First-principles data

We ran hybrid DFT (HSE06) on a Ge vacancy near the interface of SiO2 on Si0.5Ge0.5(001) strained to Si (2.1 Å into the Si0.5Ge0.5 from interface 1, at a site bonded to 2 Ge + 2 Si) (remark: one site in one model; the defect moves or rebonds away from this site; the carrier is trapped on other atoms nearby; its rebonding leaves an atom further out short of a bond; this method missed its lab check) and found that its -1/-2 CTL relative to the Si0.5Ge0.5 VBM is 0.53 eV, its energy from the -1/-2 defect transition level up to the Si0.5Ge0.5 CBM is 0.21 eV, its (-1/-2) charge transition level above the a-SiO2 VBM is 4.52 eV and its EC − Et (-1/-2, a-SiO2) is 2.95 eV.
We ran hybrid DFT (HSE06) on a vacant Si site near the interface between a pseudomorphic Si0.5Ge0.5 layer and its Si(001) substrate (at a depth of 3.4 Å in the Si from interface 1) (remark: one site in one model; one charge is only metastable; this method missed its lab check) and found that its +2/+1 CTL relative to the Si0.5Ge0.5 VBM is -0.41 eV and its +1/0 CTL relative to the Si0.5Ge0.5 VBM is -0.31 eV.